At the r2SCAN level, a complex of a substitutional tin impurity and a substitutional gold impurity (Sn_Si–Au_Si) in Si (total magnetization (μB): 2 for q = +1, 1 for q = 0) (remark: the spin is unsure; a lower electronic state was found; such values missed their lab check) shows a ΔE_rel at q = +1, initial geometry q = 0 of 0.11 eV, a HR factor, q = +1, starting at the q = 0 geometry of 7.6, an effective phonon energy at charge +1, +1/0 configuration coordinate of 15 meV, a ΔE_rel at q = 0, initial geometry q = +1 of 0.09 eV, a HR factor, q = 0, starting at the q = +1 geometry of 6.3 and an effective phonon energy at charge 0, +1/0 configuration coordinate of 15 meV.
At the HISS level, a complex of an oxygen vacancy defect and substitutional nitrogen on the oxygen site (Vac_O–N_O) in α-Al2O3 (total magnetization (μB): 0 for q = +1, 1 for q = 0) (remark: such values missed their lab check) shows a ΔE_rel at q = +1, initial geometry q = 0 of 1.62 eV, a HR factor, q = +1, starting at the q = 0 geometry of 27, an effective phonon energy at charge +1, +1/0 configuration coordinate of 53 meV, a ΔE_rel at q = 0, initial geometry q = +1 of 1.61 eV, a HR factor, q = 0, starting at the q = +1 geometry of 26 and an effective phonon energy at charge 0, +1/0 configuration coordinate of 53 meV.